FePd [R-3m]
functional: PBE
Drude plasma frequency for light polarized along c: 5.489 eV
orientation-averaged ρλ product: 7.837 10⁻¹⁶ Ω m²
ρλ figure of merit for basal-plane transport: 6.680 10⁻¹⁶ Ω m²
c-axis resistivity–mean free path product: 11.99 10⁻¹⁶ Ω m²

Co2RuCu [P-6m2]
functional: PBE
Drude plasma frequency for light polarized along c: 4.996 eV
orientation-averaged ρλ product: 7.029 10⁻¹⁶ Ω m²
ρλ figure of merit for basal-plane transport: 6.444 10⁻¹⁶ Ω m²
c-axis resistivity–mean free path product: 8.585 10⁻¹⁶ Ω m²

IrRhCo2 [R-3m]
functional: PBE
Drude plasma frequency for light polarized along c: 6.450 eV
orientation-averaged ρλ product: 4.429 10⁻¹⁶ Ω m²
ρλ figure of merit for basal-plane transport: 4.254 10⁻¹⁶ Ω m²
c-axis resistivity–mean free path product: 4.825 10⁻¹⁶ Ω m²

Co3Pd [P-6m2]
functional: PBE
Drude plasma frequency for light polarized along c: 5.303 eV
orientation-averaged ρλ product: 7.442 10⁻¹⁶ Ω m²
ρλ figure of merit for basal-plane transport: 7.026 10⁻¹⁶ Ω m²
c-axis resistivity–mean free path product: 8.443 10⁻¹⁶ Ω m²

PtNi2 [P-3m1]
functional: PBEsol
Drude plasma frequency for light polarized along c: 6.409 eV
orientation-averaged ρλ product: 4.671 10⁻¹⁶ Ω m²
ρλ figure of merit for basal-plane transport: 4.518 10⁻¹⁶ Ω m²
c-axis resistivity–mean free path product: 5.008 10⁻¹⁶ Ω m²

Ag2PtNi [P3m1]
functional: PBE
Drude plasma frequency for light polarized along c: 4.561 eV
orientation-averaged ρλ product: 10.17 10⁻¹⁶ Ω m²
ρλ figure of merit for basal-plane transport: 8.626 10⁻¹⁶ Ω m²
c-axis resistivity–mean free path product: 15.86 10⁻¹⁶ Ω m²

HfFeCoNi [P4mm]
functional: PBEsol
Drude plasma frequency for light polarized along c: 3.713 eV
orientation-averaged ρλ product: 10.09 10⁻¹⁶ Ω m²
ρλ figure of merit for basal-plane transport: 10.09 10⁻¹⁶ Ω m²
c-axis resistivity–mean free path product: 10.09 10⁻¹⁶ Ω m²

ZrWSe3Te [P3m1]
functional: PBE+D3(BJ)
remark: doubtful
Drude plasma frequency for light polarized along c: 0.140 eV
c-axis resistivity–mean free path product: 8380 10⁻¹⁶ Ω m²

NiCo2Ag [P4/mmm]
functional: PBE
Drude plasma frequency for light polarized along c: 6.436 eV
orientation-averaged ρλ product: 6.611 10⁻¹⁶ Ω m²
ρλ figure of merit for basal-plane transport: 7.353 10⁻¹⁶ Ω m²
c-axis resistivity–mean free path product: 5.500 10⁻¹⁶ Ω m²

FeCoNi [I4mm]
functional: PBEsol
Drude plasma frequency for light polarized along c: 5.704 eV
orientation-averaged ρλ product: 6.322 10⁻¹⁶ Ω m²
ρλ figure of merit for basal-plane transport: 5.681 10⁻¹⁶ Ω m²
c-axis resistivity–mean free path product: 8.164 10⁻¹⁶ Ω m²

Pt2NiCu [P-6m2]
functional: PBE
Drude plasma frequency for light polarized along c: 3.880 eV
orientation-averaged ρλ product: 6.959 10⁻¹⁶ Ω m²
ρλ figure of merit for basal-plane transport: 5.721 10⁻¹⁶ Ω m²
c-axis resistivity–mean free path product: 12.27 10⁻¹⁶ Ω m²

TiAl3-type VPt3, constrained to the VAl3 lattice
functional: PBE
Drude plasma frequency for light polarized along c: 4.367 eV
orientation-averaged ρλ product: 9.352 10⁻¹⁶ Ω m²
ρλ figure of merit for basal-plane transport: 8.430 10⁻¹⁶ Ω m²
c-axis resistivity–mean free path product: 11.97 10⁻¹⁶ Ω m²